Calculated properties

Within HSE06, orthorhombic TeF4 (P212121) is found to have a calculated band gap of 5.9 eV.
Within r2SCAN+rVV10, eta-Mn3N2 is found to have a cell volume per atom of 10 A^3/atom.
Within r2SCAN+U, rhombohedral Ni2ZrO5 (R-3m) is found to have a ρ of 5.03 g/cc and an energy relative to competing phases of 354 meV per atom.
Within diffusion Monte Carlo on cohesion (with LDA's fixed nodes, against r2SCAN), orthorhombic SiOF2 (Ama2) is found to have a diffusion Monte Carlo correction to the cohesive energy of 0.07 eV/atom.
Within r2SCAN, monoclinic CuAs2(110) (P21/c) is found to have a surface formation energy of 0.6 J/m^2.
Within r2SCAN+U, monoclinic CoGaNbO6 (P2/c) is found to have a cell volume per atom of 11 A^3/atom.
rhombohedral BaPbLa2Ni2Ru2O12 (R-3) was studied in r2SCAN, where its formation energy per atom equals -2.1 eV/atom.
orthorhombic LiBiO3 (Pccn) was studied in G0W0 from r2SCAN (with r2SCAN's spin-orbit coupling added), where its calculated lowest direct energy gap at the G0W0 level including spin–orbit interaction equals 1.84 eV and its calculated G0W0+SOC direct–fundamental gap difference equals 0.03 eV.